First-principles data

Calculations on Y3ScO6 [Cmc21, #36] (T = 600 K) with DFT-r2SCAN yield a κL along a in a single 100 nm grain of 2.0 W m⁻¹ K⁻¹, a phonon thermal conductivity in the b direction inside one 100 nm grain of 1.9 W m⁻¹ K⁻¹ and a c-axis lattice thermal conductivity of a single 100 nm grain of 2.6 W m⁻¹ K⁻¹. With DFT-r2SCAN, we obtain for MgBe2Se3 [Cc, #9] (T = 600 K) a κL along a in a single 100 nm grain of 5.5 W m⁻¹ K⁻¹, a phonon thermal conductivity in the b direction inside one 100 nm grain of 5.1 W m⁻¹ K⁻¹ and a c-axis lattice thermal conductivity of a single 100 nm grain of 5.4 W m⁻¹ K⁻¹. With DFT-r2SCAN, we obtain for Be2GeSiP4 [I-4, #82] (T = 300 K) a κL along a in a single 100 nm grain of 19 W m⁻¹ K⁻¹, a phonon thermal conductivity in the b direction inside one 100 nm grain of 19 W m⁻¹ K⁻¹ and a c-axis lattice thermal conductivity of a single 100 nm grain of 16 W m⁻¹ K⁻¹. With r2SCAN+rVV10, we obtain for Sr2ZnSbN [P21/m, #11] (T = 300 K) a κL along a in a single 100 nm grain of 2.0 W m⁻¹ K⁻¹, a phonon thermal conductivity in the b direction inside one 100 nm grain of 3.2 W m⁻¹ K⁻¹ and a c-axis lattice thermal conductivity of a single 100 nm grain of 1.4 W m⁻¹ K⁻¹. With DFT-r2SCAN, we obtain for olivine Fe2GeS4 (T = 300 K) a κL along a in a single 100 nm grain of 1.3 W m⁻¹ K⁻¹, a phonon thermal conductivity in the b direction inside one 100 nm grain of 1.8 W m⁻¹ K⁻¹ and a c-axis lattice thermal conductivity of a single 100 nm grain of 2.2 W m⁻¹ K⁻¹. Calculations on Zn2VO4 [C2/m, #12] (T = 300 K) with r2SCAN+U yield a κL along a in a single 100 nm grain of 2.2 W m⁻¹ K⁻¹, a phonon thermal conductivity in the b direction inside one 100 nm grain of 5.9 W m⁻¹ K⁻¹ and a c-axis lattice thermal conductivity of a single 100 nm grain of 3.0 W m⁻¹ K⁻¹. Calculations on monoclinic SiAs [C2/m, #12] (T = 600 K) with r2SCAN+rVV10 yield a κL along a in a single 100 nm grain of 1.6 W m⁻¹ K⁻¹, a phonon thermal conductivity in the b direction inside one 100 nm grain of 14 W m⁻¹ K⁻¹ and a c-axis lattice thermal conductivity of a single 100 nm grain of 2.4 W m⁻¹ K⁻¹. With r2SCAN+U, we obtain for Fe-langasite Ba3Fe3TaSi2O14 (T = 300 K) a κL along a in a single 100 nm grain of 1.3 W m⁻¹ K⁻¹, a phonon thermal conductivity in the b direction inside one 100 nm grain of 1.3 W m⁻¹ K⁻¹ and a c-axis lattice thermal conductivity of a single 100 nm grain of 2.1 W m⁻¹ K⁻¹. Calculations on AgSbTeO6 [P-31c, #163] (T = 300 K) with DFT-r2SCAN yield a κL along a in a single 100 nm grain of 4.9 W m⁻¹ K⁻¹, a phonon thermal conductivity in the b direction inside one 100 nm grain of 4.9 W m⁻¹ K⁻¹ and a c-axis lattice thermal conductivity of a single 100 nm grain of 0.87 W m⁻¹ K⁻¹. With DFT-r2SCAN, we obtain for AgCu2PSe4 [I-42m, #121] (T = 300 K) a κL along a in a single 100 nm grain of 0.66 W m⁻¹ K⁻¹, a phonon thermal conductivity in the b direction inside one 100 nm grain of 0.66 W m⁻¹ K⁻¹ and a c-axis lattice thermal conductivity of a single 100 nm grain of 0.46 W m⁻¹ K⁻¹. Calculations on AgIn5Se8 [P-42m, #111] (T = 300 K) with r2SCAN+rVV10 yield a κL along a in a single 100 nm grain of 1.7 W m⁻¹ K⁻¹, a phonon thermal conductivity in the b direction inside one 100 nm grain of 1.7 W m⁻¹ K⁻¹ and a c-axis lattice thermal conductivity of a single 100 nm grain of 0.51 W m⁻¹ K⁻¹. Calculations on 2H-CuGaO2 [P63/mmc, #194] (T = 600 K) with DFT-r2SCAN yield a κL along a in a single 100 nm grain of 6.6 W m⁻¹ K⁻¹, a phonon thermal conductivity in the b direction inside one 100 nm grain of 6.6 W m⁻¹ K⁻¹ and a c-axis lattice thermal conductivity of a single 100 nm grain of 11 W m⁻¹ K⁻¹. Calculations on BiSbTe3 [P21/m, #11] (T = 300 K) with r2SCAN+rVV10 yield a κL along a in a single 100 nm grain of 0.44 W m⁻¹ K⁻¹, a phonon thermal conductivity in the b direction inside one 100 nm grain of 0.84 W m⁻¹ K⁻¹ and a c-axis lattice thermal conductivity of a single 100 nm grain of 0.46 W m⁻¹ K⁻¹. With DFT-r2SCAN, we obtain for Cu2MnGaSe4 [I-42m, #121] (T = 300 K) (remark: metallic, and in good metals electrons carry most of the heat; the lattice part leaves out scattering by electrons, so may be too high) a κL along a in a single 100 nm grain of 3.7 W m⁻¹ K⁻¹, a phonon thermal conductivity in the b direction inside one 100 nm grain of 3.7 W m⁻¹ K⁻¹ and a c-axis lattice thermal conductivity of a single 100 nm grain of 3.4 W m⁻¹ K⁻¹. With DFT-r2SCAN, we obtain for SrHf(BO3)2 [R-3, #148] (T = 600 K) a κL along a in a single 100 nm grain of 2.6 W m⁻¹ K⁻¹, a phonon thermal conductivity in the b direction inside one 100 nm grain of 2.6 W m⁻¹ K⁻¹ and a c-axis lattice thermal conductivity of a single 100 nm grain of 1.5 W m⁻¹ K⁻¹. With DFT-r2SCAN, we obtain for RbBaPO4 [Pnma, #62] (T = 300 K) a κL along a in a single 100 nm grain of 1.1 W m⁻¹ K⁻¹, a phonon thermal conductivity in the b direction inside one 100 nm grain of 1.1 W m⁻¹ K⁻¹ and a c-axis lattice thermal conductivity of a single 100 nm grain of 0.87 W m⁻¹ K⁻¹. Calculations on Ca2PbO4 [Pbam, #55] (T = 300 K) with DFT-r2SCAN yield a κL along a in a single 100 nm grain of 3.8 W m⁻¹ K⁻¹, a phonon thermal conductivity in the b direction inside one 100 nm grain of 3.9 W m⁻¹ K⁻¹ and a c-axis lattice thermal conductivity of a single 100 nm grain of 8.0 W m⁻¹ K⁻¹. Calculations on Cu2HgSnSe2S2 [Fmm2, #42] (T = 300 K) with DFT-r2SCAN yield a κL along a in a single 100 nm grain of 1.1 W m⁻¹ K⁻¹, a phonon thermal conductivity in the b direction inside one 100 nm grain of 1.1 W m⁻¹ K⁻¹ and a c-axis lattice thermal conductivity of a single 100 nm grain of 0.72 W m⁻¹ K⁻¹. Calculations on Mg2ZnTeO6 [R3, #146] (T = 300 K) with DFT-r2SCAN yield a κL along a in a single 100 nm grain of 4.3 W m⁻¹ K⁻¹, a phonon thermal conductivity in the b direction inside one 100 nm grain of 4.3 W m⁻¹ K⁻¹ and a c-axis lattice thermal conductivity of a single 100 nm grain of 4.0 W m⁻¹ K⁻¹. With DFT-r2SCAN, we obtain for SrZnAsO [P-3m1, #164] (T = 600 K) a κL along a in a single 100 nm grain of 3.2 W m⁻¹ K⁻¹, a phonon thermal conductivity in the b direction inside one 100 nm grain of 3.2 W m⁻¹ K⁻¹ and a c-axis lattice thermal conductivity of a single 100 nm grain of 1.7 W m⁻¹ K⁻¹. Calculations on beta-VO(PO4) [Pnma] (at 300 K) with DFT-r2SCAN yield a κL along a in a single 100 nm grain of 2.5 W m⁻¹ K⁻¹, a phonon thermal conductivity in the b direction inside one 100 nm grain of 7.2 W m⁻¹ K⁻¹ and a c-axis lattice thermal conductivity of a single 100 nm grain of 2.7 W m⁻¹ K⁻¹. With DFT-r2SCAN, we obtain for PbAc3Ga5O14 [P321, #150] (T = 600 K) a κL along a in a single 100 nm grain of 0.92 W m⁻¹ K⁻¹, a phonon thermal conductivity in the b direction inside one 100 nm grain of 0.92 W m⁻¹ K⁻¹ and a c-axis lattice thermal conductivity of a single 100 nm grain of 1.1 W m⁻¹ K⁻¹. With DFT-r2SCAN, we obtain for Ag2InAlO4 [P-3m1, #164] (T = 300 K) a κL along a in a single 100 nm grain of 10 W m⁻¹ K⁻¹, a phonon thermal conductivity in the b direction inside one 100 nm grain of 10 W m⁻¹ K⁻¹ and a c-axis lattice thermal conductivity of a single 100 nm grain of 8.8 W m⁻¹ K⁻¹. With r2SCAN+U, we obtain for Mg5VO6 [C2/m, #12] (T = 600 K) a κL along a in a single 100 nm grain of 10 W m⁻¹ K⁻¹, a phonon thermal conductivity in the b direction inside one 100 nm grain of 8.9 W m⁻¹ K⁻¹ and a c-axis lattice thermal conductivity of a single 100 nm grain of 9.9 W m⁻¹ K⁻¹.